Within HSE06 hybrid DFT, Cs2NiF5 (P4/mmm) (uniaxial strain ε = -3.6% along [001]) is found to have an avg. transverse strain εT of 1.248 %. Ti6Ga2C (P4/mmm) (uniaxial strain ε = +2% along [001]) was studied in r2SCAN meta-GGA, where its avg. transverse strain εT equals -0.524 %. 3R-MoS2 (R3m) (+1.5% uniaxial strain along [11-20]) was studied in rev-vdW-DF2, where its avg. transverse strain εT equals -0.360 %. Within HSE06 hybrid DFT, SrNbNO2 (I4cm) (uniaxial strain ε = +1% along [110]) is found to have an avg. transverse strain εT of -0.330 %. Within r2SCAN+D3(BJ), 2H-WSe2 (P63/mmc) (-0.5% uniaxial strain along [11-20]) is found to have an avg. transverse strain εT of 0.093 %. Within HSE06+D3, CdI2-type vanadium diiodide (uniaxial strain ε = -1.5% along [1-100]) is found to have an avg. transverse strain εT of 0.332 %. 1T-hafnium diselenide (P-3m1) (uniaxial strain ε = +0.8% along [1-100]) was studied in HSE06+D3, where its avg. transverse strain εT equals -0.122 %. Within r2SCAN+D3(BJ), Ti3S3Se2Te (R3) (uniaxial strain ε = +3.6% along [0001]) is found to have an avg. transverse strain εT of -0.173 %. zircon lutetium orthovanadate (uniaxial strain ε = +2.4% along [001]) was studied in r2SCAN meta-GGA, where its avg. transverse strain εT equals -0.677 %. Within r2SCAN meta-GGA, RuIn3 (P42/mnm) (uniaxial strain ε = +2.4% along [110]) is found to have an avg. transverse strain εT of -0.714 %. Ba2SSe (R-3m) (uniaxial strain ε = -0.8% along [0001]) was studied in HSE06 hybrid DFT, where its avg. transverse strain εT equals 0.247 %. Within r2SCAN+D3(BJ), Sb2Se2Te (R3m) (uniaxial strain ε = -2.4% along [1-100]) is found to have an avg. transverse strain εT of 0.788 %. Within r2SCAN meta-GGA, wurtzite cadmium selenide (uniaxial strain ε = -2.25% along [11-20]) is found to have an avg. transverse strain εT of 0.795 %. Within DFT (PBEsol), ZnZrF6 (zinc hexafluorozirconate) (R-3) (uniaxial strain ε = -1.6% along [0001]) is found to have an avg. transverse strain εT of 0.645 %. LiO (lithium peroxide) (P-62m) (uniaxial strain ε = +2% along [1-100]) was studied in r2SCAN meta-GGA, where its avg. transverse strain εT equals -0.276 %. Within r2SCAN meta-GGA, ScZn2SbO6 (R3) (uniaxial strain ε = +2.4% along [0001]) is found to have an avg. transverse strain εT of -0.597 %.